crystal & system & functional & remark & initial-state O 1s binding-energy shift (relative to its element's mean in the defect-free film) [eV] & initial-state O 1s binding-energy shift (relative to the same atom without the defect) [eV] \\
\hline
amorphous InGaZnO4 quenched at 3 K/ps & O atom (bonded to 1 In, 2 Ga and 1 Zn; to 2 Ga and 1 Zn without the defect; 3.83 Å from the defect) at an O vacancy holding one H (charge -1; as H on metal; the missing O was bonded to 2 In, 1 Ga and 1 Zn; nearest metals In at 1.3 Å, In at 2.1 Å, Ga at 2.3 Å, Zn at 2.7 Å and Ga at 3.4 Å) & r2SCAN & not checked against measurements; a learned potential made the glass; metals trap two of the electrons, and in HSE06 such forms are almost never as stable as charge +1; without the cell's charged background, about 0.2 eV higher per unit of positive charge; with the core hole its sign may differ & 0.71 & 0.56 \\